Simulation summary

CuAgO (space group Cmme, #67), uniaxial strain ∥ [001]: +3.6%, transverse dimensions constant by PBE → lowest optical phonon frequency at Γ (imaginary shown as negative) 26.44 cm^-1